Computed values

| crystal | space group | case | theory | result |
|---|---|---|---|---|
| Ti3Ir2Ga3 | P-62m | - | PET-OMAD-S (machine-learned potential) | lowest optical phonon at the zone centre (negative if imaginary) 98.13 cm⁻¹ |
| Pb2BO3Br | P321 | - | PBEsol | lowest optical phonon at the zone centre (negative if imaginary) 62.12 cm⁻¹; mean electronic relative permittivity 4.475; mean lattice thermal conductivity at 300 K 0.826 W/(m K); lattice thermal conductivity across the c axis at 300 K 0.969 W/(m K); lattice thermal conductivity along the c axis at 300 K 0.541 W/(m K); mean lattice thermal conductivity at 300 K with a single isotope of each element 0.838 W/(m K) |
| Ti2RuPdGa2 | P-6m2 | pressurized to 12 GPa | PBEsol | lowest optical phonon at the zone centre (negative if imaginary) 20.34 cm⁻¹ |
| RbCaH2F | P4/mmm | uniaxial strain ε = +1.6% along [100] | r2SCAN | lowest optical phonon at the zone centre (negative if imaginary) 65.59 cm⁻¹; mean electronic relative permittivity 2.635; long-wavelength refractive index (mean over directions) 1.623 |